Simulation summary

| compound | system | functional | remark | result |
|---|---|---|---|---|
| a-InGaZnO4 model prepared by cooling at 270 K/ps | Ga atom (bonded to 5 O; 4.00 Å from the defect) at interstitial H (charge +1; as a hydroxyl; nearest metals Zn at 2.5 Å, Ga at 2.6 Å, In at 2.6 Å, Zn at 2.9 Å and In at 3.1 Å) | r2SCAN meta-GGA | such values missed their lab check; a learned potential made the glass; the sign means little, as η is near 1 | ⁷¹Ga C_Q -15.7 MHz; EFG asymmetry parameter η 0.96 |
| amorphous In-Ga oxide (In:Ga = 1:2) | Ga atom (bonded to 4 O; 3.41 Å from the defect) at interstitial H (charge -1; as a hydroxyl; nearest metals Ga at 2.3 Å, Ga at 2.5 Å, In at 2.7 Å, Ga at 2.9 Å and In at 3.1 Å) | HSE06 on r2SCAN geometries | such values missed their lab check; a learned potential made the glass; metals trap two of the electrons, and in HSE06 such forms are almost never as stable as charge +1 | ⁷¹Ga C_Q 14.3 MHz |
| amorphous In-Ga oxide (In:Ga = 1:5) | Ga atom (bonded to 5 O at 1.91 to 1.98 Å), defect-free, quenched sample 1 | LAK on r2SCAN geometries | such values missed their lab check; a learned potential made the glass | ⁷¹Ga C_Q 14.9 MHz |
| amorphous InGaZnO_x (In/Ga/Zn molar ratio 3/1/2) | Ga atom (bonded to 4 O; 3.76 Å from the defect) at an O vacancy (charge 0; the missing O was bonded to 2 In and 1 Ga; nearest metals Ga at 1.5 Å, In at 1.8 Å, In at 2.5 Å, Ga at 3.4 Å and Zn at 3.5 Å) | HSE06 on r2SCAN geometries | such values missed their lab check; a learned potential made the glass | ⁷¹Ga C_Q -9.4 MHz |